{"compound": "YCo12B6", "space_group": "R-3m", "system": "neutral Co vacancy, site 18h at 0.09 0.91 0.37, Co-rich", "method": "r²SCAN", "formation energy [eV]": 1.5}
{"compound": "tetragonal AgMn2InTe4", "space_group": "I-42m", "system": "V_Ag⁰ defect, at the Ag-rich extreme", "method": "r2SCAN+rVV10", "formation energy [eV]": 1.0}
{"compound": "rhombohedral La2Mg16Ag", "space_group": "R3m", "system": "V_Ag⁰ defect, at the Ag-rich extreme", "method": "r²SCAN", "formation energy [eV]": 1.4}
{"compound": "orthorhombic MgCuP", "space_group": "Pnma", "system": "V_P⁰ defect, at the P-rich extreme", "method": "r²SCAN", "formation energy [eV]": 2.9}
{"compound": "orthorhombic CaPd5P2", "space_group": "Immm", "system": "V_Ca⁰ defect, at the Ca-rich extreme", "method": "r²SCAN", "formation energy [eV]": 3.6}
{"compound": "trigonal Rb2W3O9(TeO3)", "space_group": "P31c", "system": "V_Te⁰ defect, at the Te-rich extreme", "method": "r²SCAN", "formation energy [eV]": 5.7}
{"compound": "hexagonal YPt2B", "space_group": "P6_222", "system": "V_Y⁰ defect, at the Y-rich extreme", "method": "r²SCAN", "formation energy [eV]": 4.6}
{"compound": "CaPtAl", "space_group": "Pnma", "system": "neutral Ca vacancy, Ca-rich", "method": "r²SCAN", "formation energy [eV]": 2.6}
{"compound": "monoclinic Bi10Mo3O24", "space_group": "C2", "system": "V_Bi⁰ defect, Bi-rich chemical potential, lattice site 4c, frac. coords. [0.24, 0.48, 0.81]", "method": "r²SCAN", "formation energy [eV]": 4.6}
{"compound": "cubic RhPSe", "space_group": "P2_13", "system": "V_Rh⁰ defect, at the Rh-rich extreme", "method": "r²SCAN", "formation energy [eV]": 4.9}
{"compound": "HfCu2P2", "space_group": "P-3m1", "system": "neutral P vacancy, P-rich", "method": "r²SCAN", "formation energy [eV]": 2.6}
{"compound": "hexagonal TiAuAl", "space_group": "P6_3/mmc", "system": "V_Al⁰ defect, at the Al-rich extreme", "method": "r²SCAN", "formation energy [eV]": 2.0}
{"compound": "orthorhombic Sr3Al2Sn2", "space_group": "Immm", "system": "V_Al⁰ defect, at the Al-rich extreme", "method": "r²SCAN", "formation energy [eV]": 1.4}
{"compound": "wurtzite-derived Zn3MoN4", "system": "V_N⁰ defect, 2a site (0, 0.83, 0.15), N-rich conditions", "method": "r²SCAN", "formation energy [eV]": 2.8}
{"compound": "3R-NbSe2", "space_group": "R3m", "system": "V_Se⁰ defect, 3a site (0, 0, 0.42), Se-rich conditions", "method": "r2SCAN+rVV10", "formation energy [eV]": 2.6}
{"compound": "6H-SrIrO3", "space_group": "C2/c", "system": "neutral O vacancy, site 8f at 0.23 0.26 0.26, O-rich", "method": "r²SCAN", "formation energy [eV]": 2.8}